With WC, we obtain for tetragonal AgTe2Se (I4/mmm) (uniaxially strained by -4.5% along [001], zero transverse strain) a density of electronic states g(E) within roughly 0.2 eV on either side of the Fermi level of 0.496 states/eV per atom, a mean Fermi speed of 7.350 10⁵ m/s and a uniaxial normal stress (compression negative) of -7.005 GPa.

Calculations on trigonal SrZn2Si2 (P-3m1) with optB86b-vdW yield a ΔEf of -0.10 eV per atom.

With DFT (r2SCAN), we obtain for orthorhombic PdNi (Pmmn) (AFM, alternating (010) planes) (remark: doubtful: it includes the strain energy of another functional's geometry) a total energy relative to the FM-initialised calculation of 80.33 meV per Ni atom.

Calculations on tetragonal CrMoO6 (P4/mmm) (under 7.5 GPa) with DFT-PBEsol (remark: doubtful) yield an average volume per atom of 12.2 Å^3/atom.

With rev-vdW-DF2, we obtain for trigonal HfVS4 (P-3m1) ((0001)-plane biaxial strain: -3.6%, cell clamped out of plane) a spin polarization P close to the Fermi level of 16.83 % and an average in-plane stress (σxx + σyy)/2 (tensile > 0) of -6.271 GPa.

Calculations on rhombohedral AuBiNH (R3m) with vdW-DF yield a ΔEf of 0.65 eV per atom.

Calculations on rhombohedral PbBi2SnO6 (R3) with MACE-MPA-0 (machine-learned potential) (remark: without LO-TO splitting) yield an ω_max(Γ) of 503 cm⁻¹.

Calculations on rhombohedral GaAl5N6 (R3) with GW (G₀W₀@PBE) yield a computed lowest direct band-gap energy E_dir of 5.141 eV.